When the gas-phase dissociative electron attachment e⁻ + TiCp2Cl → TiCp2 + Cl⁻ is calculated with PBE0-D3(BJ)//ωB97X-D3(BJ) (remark: not checked against measurements), the reaction threshold energy from thermochemistry at 0 K is 0.76 eV.
We ran optB88-vdW//r2SCAN+rVV10 on the reaction O-H* + Ru(tmm)(CO)3 → O-Ru(CO)3(tmm·H)* (Ru(tmm)(CO)3 = tricarbonyl(trimethylenemethane)ruthenium) at a full inhibitor layer of acetic acid (bound by AcOH + OH* → C2H3O2* + H2O; 3.4 per nm²), less one molecule per cell, on amorphous WO3 with 4.1 OH per nm² (a model of tungsten's native oxide) (1.46 nm² cell) (remark: not checked against measurements; one patch of a glass that a learned potential made) and found that its ΔE<sub>rxn</sub> (separated reactants → adsorbed products) is -0.90 eV.